We ran r2SCAN on Cr2Pt (space group Fd-3m) and found that its mean atomic volume is 12.5 Å^3/atom. We ran HSE06+D3 on HfCl₂I₂ (space group P2/c) and found that its mean atomic volume is 36.9 Å^3/atom.